DFT results

According to PBEsol+DMFT, rhombohedral FeNi₃Pt₃ (R3m, #160) has a calculated band gap of 0.00 eV. At the DFT (LDA) level, cubic CaHfNaNbO₆ (F4̄3m, #216) (lattice parameters set to NaSrHfNbO₆ values) shows a calculated band gap of 2.41 eV. At the LAK level, orthorhombic CoGePtSi (Pmc2₁, #26) (+5.4% [001]/[100] shear strain) shows a calculated band gap of 0.00 eV. According to hybrid DFT (HSE06), MgPb2SnTe3S (Pm) has a calculated band gap of 0.88 eV. At the HSEsol level, cubic FeNi₃S₄ (P4̄3m, #215) (remark: doubtful) shows a calculated band gap of 0.00 eV. According to DD-PBE0, triclinic C₅H₇N₁₁O₆ (P1̄, #2) (under an applied pressure of 1 GPa) has a calculated band gap of 4.46 eV. According to hybrid DFT (HSE06), monoclinic Br₅Ca₄Sb (C2/m, #12) (+3% uniaxial deformation along [010], cell otherwise fixed) has a calculated band gap of 2.40 eV. At the HSE06+D3(BJ) level, monoclinic Se₆Ti₂Zr (C2/m, #12) (remark: doubtful) shows a calculated band gap of 0.24 eV. At the r²SCAN50 level, rhombohedral Bi₂O₆SnZr (R3, #146) (+4.5% [0001]/[11̄00] shear strain) shows a calculated band gap of 5.06 eV. At the hybrid DFT (HSE06) level, hexagonal Ag₂Nb (P6/mmm, #191) (+2.25% [0001]/[11̄00] shear strain) shows a calculated band gap of 0.00 eV. According to DD-RSH-CAM, K7NaO4 (Imm2) has a calculated band gap of 3.25 eV. According to GW (G₀W₀@r²SCAN), triclinic C₄H₂₀B₄Cl₂N₂O₆ (P1̄, #2) (under uniaxial strain of +1.6% in the [010] direction) has a calculated band gap of 7.17 eV. At the hybrid DFT (HSE06) level, trigonal ClH₃Pb₂ (P3̄m1, #164) shows a calculated band gap of 0.41 eV. At the DFT (r2SCAN) level, Hf3TiO8 (P-4m2) shows a calculated band gap of 2.75 eV. At the hybrid DFT (HSE06) level, pyrochlore-type In₂O₇Si₂ (under an applied pressure of 15 GPa) shows a calculated band gap of 4.24 eV. According to AM05, trigonal Cu₄NaS₄ (P3̄m1, #164) has a calculated band gap of 0.00 eV. At the evGW0@PBEsol level, Sr2Ca2MgCdP4 (Cm) (+1% uniaxial strain along [100]) shows a calculated band gap of 2.06 eV. According to DFT (r2SCAN), Na2H2Te (C2/c) has a calculated band gap of 3.45 eV. At the TM level, Ta2Co8NiGa (P3m1) shows a calculated band gap of 0.00 eV. At the DFT (r2SCAN) level, tetragonal Bi₈O₈STe₃ (P4/mmm, #123) (+3% [110]/[001] shear strain) (remark: doubtful: the gap is so narrow that the bands may be crossed or inverted) shows a calculated band gap of 0.09 eV. According to hybrid DFT (HSE06), trigonal MoSe₁₀Sn₂Zr₂ (P3m1, #156) has a calculated band gap of 0.00 eV. At the HSE12s level, K2VCl3F (Immm) (spins ferromagnetic) shows a calculated band gap of 4.16 eV. At the hybrid DFT (HSE06) level, hexagonal B₂PuRu₃ (P6/mmm, #191) shows a calculated band gap of 0.00 eV. According to LDA+SOC, LaCoPdSb2 (P4/nmm) has a calculated band gap of 0.00 eV. At the hybrid DFT (HSE06) level, imiterite (Ag₂HgS₂) (P2₁/c, #14) shows a calculated band gap of 1.47 eV. According to HSE12s, trigonal AlAs₃Ga₅N₃ (P3m1, #156) has a calculated band gap of 0.00 eV. According to r²SCANh, trigonal Hg₂Pb₃S₆Sn (P3m1, #156) has a calculated band gap of 0.58 eV. At the DFT (r2SCAN) level, CGaNb₂ MAX phase (under uniaxial strain of -1% in the [0001] direction) shows a calculated band gap of 0.00 eV. According to DFT (r2SCAN), rhombohedral Cd₄MgS₄Te (R3m, #160) (under uniaxial strain of -1.2% in the [0001] direction) has a calculated band gap of 0.50 eV. According to mBEEF, cubic AlOSc₃ (Pm3̄m, #221) has a calculated band gap of 0.00 eV. At the optPBE-vdW level, tetragonal CuIr₃Si₄Zr₂ (P4̄m2, #115) (under biaxial strain of +1% in the (001) plane) shows a calculated band gap of 0.00 eV. According to DFT (LDA), hexagonal Ir₂Nb (P6/mmm, #191) has a calculated band gap of 0.00 eV.